Simulation summary

Calculations on NaLi2MoO4 in P-421m with CHGNet 0.3.0 (machine-learned potential) yield a highest phonon frequency at q = 0 for the cell used in the calculation of 828.7 cm-1.
Calculations on Ti2RuNi2Si5 in I4mm (I4mm order with 69% unlike pairs) with SevenNet-l3i5 (machine-learned potential) (remark: doubtful: it relaxed to a cell whose proportions differ from the given one's by over 8%) yield a highest phonon frequency at q = 0 for the cell used in the calculation of 369.2 cm-1 and a relative energy vs. P4/mmm ordering of 43.02 meV per atom.
Calculations on Tl2SbBi in Ima2 with PET-OMat-S (machine-learned potential) yield a highest phonon frequency at q = 0 for the cell used in the calculation of 124.4 cm-1 and a relative energy vs. P-4m2 ordering of 0.649 meV per atom.
With SevenNet-l3i5 (machine-learned potential), we obtain for MnCu5Al in P4/mmm (remark: not the ground state) a highest phonon frequency at q = 0 for the cell used in the calculation of 341.4 cm-1.
Calculations on YRh2Si2 in I4/mmm with PET-OMat-S (machine-learned potential) yield a highest phonon frequency at q = 0 for the cell used in the calculation of 433.5 cm-1.
With EAM (force field), we obtain for TaPt6Pb in Cmmm (Cmmm ordered phase) (remark: doubtful: it relaxed to a cell whose proportions differ from the given one's by over 8%) a highest phonon frequency at q = 0 for the cell used in the calculation of 173.8 cm-1 and a relative energy vs. P4/mmm ordering of -19.33 meV per atom.
Calculations on NaLuRhSb in P-43m with PET-MAD-S 1.6 (machine-learned potential) yield a highest phonon frequency at q = 0 for the cell used in the calculation of 237.3 cm-1 and a relative energy vs. F-43m ordering of 83.03 meV per atom.
With PET-OMAD-S (machine-learned potential), we obtain for Nb2MoO6 in P-31m (ordered P-31m structure with 33% unlike-atom pairs) a highest phonon frequency at q = 0 for the cell used in the calculation of 749.6 cm-1 and a total energy with respect to the P-31m configuration with 67% unlike-atom pairs of -100.7 meV per atom.
With DFT-PBEsol, we obtain for Si2N2O in Cmc21 a highest phonon frequency at q = 0 for the cell used in the calculation of 1059 cm-1.
Calculations on SrPbHf2O6 in Pmma (ordered Pmma structure with 67% unlike-atom pairs) with MACE-MPA-0 (machine-learned potential) yield a highest phonon frequency at q = 0 for the cell used in the calculation of 765.4 cm-1 and a relative energy vs. Imm2 ordering of 6.083 meV per atom.
With MACE-MPA-0 (machine-learned potential), we obtain for MgTlO6Br in P-31m a highest phonon frequency at q = 0 for the cell used in the calculation of 546.8 cm-1 and a relative energy vs. P312 ordering of 210.6 meV per atom.
Calculations on KAlF4 (potassium aluminum tetrafluoride) in P4/mbm with PET-OMat-S+D3(BJ) (machine-learned potential) yield a highest phonon frequency at q = 0 for the cell used in the calculation of 640.4 cm-1.
Calculations on ZrNbCu2Sn4 in Cm with SevenNet-0 (machine-learned potential) yield a highest phonon frequency at q = 0 for the cell used in the calculation of 205.1 cm-1 and a relative energy vs. P4mm ordering of -3.836 meV per atom.
Calculations on In2AsPS6 in Pmmn with PET-OMAD-S (machine-learned potential) yield a highest phonon frequency at q = 0 for the cell used in the calculation of 609.1 cm-1 and a relative energy vs. Imm2 ordering of 0.683 meV per atom.
Calculations on NpNi2Sn2 in I4/mmm with PET-OMat-S (machine-learned potential) yield a highest phonon frequency at q = 0 for the cell used in the calculation of 233.2 cm-1.
With CHGNet 0.3.0 (machine-learned potential), we obtain for SrCoPdO6 in P-31m a highest phonon frequency at q = 0 for the cell used in the calculation of 597.5 cm-1 and a relative energy vs. P312 ordering of 13.60 meV per atom.
Calculations on TaCoIrAl5 in P2 (P2 ordered phase) with MACE-MPA-0 (machine-learned potential) yield a highest phonon frequency at q = 0 for the cell used in the calculation of 368.0 cm-1 and a relative energy vs. Pmm2 ordering of 37.33 meV per atom.
Calculations on CsRbSnI6 in P4/nmm with PET-OMat-S (machine-learned potential) yield a highest phonon frequency at q = 0 for the cell used in the calculation of 151.0 cm-1.
Calculations on Li3NbS2Se2 in Cc (ordered Cc structure with 67% unlike-atom pairs) with MACE-MPA-0+D3(BJ) (machine-learned potential) yield a highest phonon frequency at q = 0 for the cell used in the calculation of 465.2 cm-1.
Calculations on Hf4CO in Pmm2 with MACE-MPA-0 (machine-learned potential) yield a highest phonon frequency at q = 0 for the cell used in the calculation of 525.9 cm-1 and a relative energy vs. I41md ordering of -0.628 meV per atom.
Calculations on CsRbMgI4 in Cmcm with DFT-PBEsol yield a highest phonon frequency at q = 0 for the cell used in the calculation of 228.4 cm-1 and a relative energy vs. I4mm ordering of 0.453 meV per atom.
Calculations on CsRbOsO4 in I-4 (ordered I-4 structure with 78% unlike-atom pairs) with SevenNet-l3i5 (machine-learned potential) yield a highest phonon frequency at q = 0 for the cell used in the calculation of 815.7 cm-1 and a total energy with respect to the I-4 configuration with 100% unlike-atom pairs of 0.138 meV per atom.
With MACE-MPA-0 (machine-learned potential), we obtain for HfScIr2 in P42/mmc a highest phonon frequency at q = 0 for the cell used in the calculation of 269.7 cm-1 and a relative energy vs. Fm-3m ordering of -0.097 meV per atom.
With MACE-MPA-0 (machine-learned potential), we obtain for Pb3CdS4 in I4/mmm a highest phonon frequency at q = 0 for the cell used in the calculation of 260.4 cm-1 and a relative energy vs. P4/mmm ordering of 8.719 meV per atom.